{"formula": "BiSbCr₂O₆", "sg": "#146", "xc": "MACE-MPA-0 (machine-learned potential)", "remark": "doubtful: the cell and its end members may not have kept one structure", "energy of mixing ΔE_mix (reference states: BiCrO₃ and SbCrO₃, both in space group R32) [meV/atom]": -2.929}